| compound | symmetry | case | functional | DOS within ~0.4 eV of EF [states/eV per atom] |
|---|---|---|---|---|
| Ni2Pd4Ge3 | Amm2 | - | optB86b-vdW | 0.365 |
| Y2PdAuAl4 | Amm2 | - | HISS | 0.199 |
| Co3Cu3Al8 | P-1 | neutral antisite copper on the aluminum sublattice (CuAl) (site 1 of 4), 28-site supercell | hybrid DFT (HSE06) | 0.283 |
| Zr2V3Cr | R-3m | tantalum-for-vanadium substitution (Ta(V)), 1 in every 12 substituted | HSEsol | 0.784 |